Simulation summary

Within r2SCAN+rVV10, CuAl(001)/InSe(0001) (P6̄m2) is found to have a minimum distance across the interface d_min of 2.44 Å and a dipole potential step across the interface of 0.105 eV.